Calculations on the (010) surface plane of TlTaSe3 [Pnma, #62] (3.6 Å thick film) with HSE06 yield a surface energy γ of 0.15 J m-2.
Calculations on ZrTa2Si2 [P4/mbm, #127] with SCAN+rVV10 yield a density of states within about 0.4 eV of the Fermi energy of 0.299 states/eV per atom.
With HSE06, we obtain for ScGaAl8N10 [C2/m, #12] a calculated E_gap of 4.66 eV.
Calculations on the (110) surface plane of CsPbI3 [Cmcm, #63] (9.0 Å thick film) with PBEsol yield a CBM depth below vacuum of 3.18 eV.